Simulation summary

With r²SCAN+rVV10, we obtain for a neutral Au vacancy in Pr3Au3Bi4 (I-43d) (Au-rich) a formation enthalpy of 1.00 eV.
With r2SCAN, we obtain for the neutral O vacancy in Mg2Ti3O8 (P63mc) (site 6c at 0.16 0.84 0.27, O-rich) a formation enthalpy of 5.41 eV.
Calculations on the neutral Ti vacancy in ZrTi2O (Cmmm) (Ti-rich) with r2SCAN yield a formation enthalpy of 2.46 eV.
Calculations on the neutral Sr vacancy in Ruddlesden–Popper Sr2FeO3F (site 2c at 0.25 0.25 0.38, Sr-rich) with r²SCAN+U yield a formation enthalpy of 7.47 eV.
With r²SCAN+U, we obtain for the neutral Mn vacancy in Sr4MnTiO8 (Cmmm) (Mn-rich) a formation enthalpy of 10.15 eV.
With r²SCAN+rVV10, we obtain for the neutral Tl vacancy in TlGdSe2 (R-3m) (Tl-rich) a formation enthalpy of 1.09 eV.
With r2SCAN, we obtain for a neutral Ag vacancy in ZrAg2 (I4/mmm) (Ag-rich) (remark: Another defect let the crystal relax to a form that is 6 meV per atom lower, so the crystal may be unstable, though in a metal so small a gain may come from the sampling of k-points) a formation enthalpy of 1.19 eV.
With r²SCAN+rVV10, we obtain for the neutral Hg vacancy in HgCdSe2 (Pmn21) (Hg-rich) a formation enthalpy of 1.99 eV.
Calculations on the neutral P vacancy in La6Mg23P (Fm-3m) (P-rich) with r2SCAN yield a formation enthalpy of 4.25 eV.
With r2SCAN, we obtain for the neutral O vacancy in Sr2TaO3N (Cmcm) (site 4a at 0 0 0, O-rich) a formation enthalpy of 5.56 eV.
With r2SCAN, we obtain for the neutral Sc vacancy in ScGa3N4 (Cm) (Sc-rich) a formation enthalpy of 9.43 eV.
With r2SCAN, we obtain for a neutral Si vacancy in MgSiO3 (Pbca) (site 8c at 0.05 0.73 0.66, Si-rich) a formation enthalpy of 12.83 eV.
Calculations on the neutral Al vacancy in InAlSb2 (I-42d) (Al-rich) with r²SCAN+rVV10 yield a formation enthalpy of 2.79 eV.
Calculations on the neutral C vacancy in C8H12O4 (P-1) (site 2i at 0.09 0.23 0.46, C-rich) with r²SCAN+rVV10 yield a formation enthalpy of -0.02 eV.
Calculations on the neutral Ni vacancy in TiNiSb (F-43m) (Ni-rich) with r2SCAN yield a formation enthalpy of 0.53 eV.
With r2SCAN, we obtain for a neutral O vacancy in LaBiO4 (P21/c) (site 4e at 0.43 0.1 0.81, O-rich) a formation enthalpy of 1.40 eV.
Calculations on the neutral Cu vacancy in Heusler LaCu2In (Cu-rich) with r2SCAN yield a formation enthalpy of -0.05 eV.
With r2SCAN, we obtain for the neutral B vacancy in cubic BAs (B-rich) a formation enthalpy of 2.85 eV.
Calculations on the neutral Ru vacancy in Ruddlesden–Popper Sr4Ru3O10 (Cmce) (site 8d at 0.14 0 0, Ru-rich) with r2SCAN yield a formation enthalpy of 1.52 eV.
With r2SCAN, we obtain for the neutral Ga vacancy in Cr2GaC (P63/mmc) (Ga-rich) a formation enthalpy of 2.05 eV.
Calculations on the neutral Ru vacancy in α-RuP4 (Ru-rich) with r2SCAN yield a formation enthalpy of 4.44 eV.
Calculations on the neutral Sn vacancy in SnF4 (I4/mmm) (Sn-rich) with r²SCAN+rVV10 yield a formation enthalpy of 15.88 eV.
Calculations on a neutral F vacancy in rutile-type PdF2 (P42/mnm) (F-rich) with r2SCAN yield a formation enthalpy of 3.93 eV.
With r²SCAN+U, we obtain for the neutral La vacancy in Ba2LaTi3O9 (Cmmm) (La-rich) a formation enthalpy of 4.71 eV.